r²SCAN+rVV10 gives the short-circuited Mo(110)/Pca2_1-Hf$_{0.5}$Zr$_{0.5}$O$_{2}$(001)/Mo(110) heterostructure (8 cation planes thick, ordered alloy, bcc Mo strained to fit the film, abrupt single-domain model, polarization counted from cubic fluorite, with 1/2 O added for each outermost cation at its top interface, polarized toward the top interface, at the interface that the polarization points away from) (remark: not checked against measurements) a N$_{contacts}$/A for Zr(film)–Mo(electrode) of 13.9 per nm², a smallest interatomic separation between film-side Zr and electrode-side Mo of 2.95 Å and an average Zr–Mo contact length (Zr in the film, Mo in the electrode) of 3.41 Å.